Computed values

(111)-oriented Cu3Au-type MnNi3 surface, 6.1 Å film
functional: GGA-PBEsol
work function: 5.0 eV

HfSTe (space group P3m1, trigonal), 2D form, 2 layers
functional: PBE+D3(BJ)
remark: doubtful
work function: 4.8 eV